Calculated properties

R-3m Sr2NBr(0001) on Fd-3m Ge(100), fit 2 was studied in r2SCAN+rVV10, where its work of separation equals 0.428 J/m^2, its closest atomic contact across the interface equals 2.64 angstrom and its interface dipole Δ equals -0.394 eV.